DFT results

1. Mn1 O6 Sr4 [R-3c, no. 167]: PBEsol net magnetization 0.00 μB/atom
2. B2 La1 O6 Sc1 [P-1, no. 2]: HSE06 computed minimum vertical gap between the valence and conduction bands 6.74 eV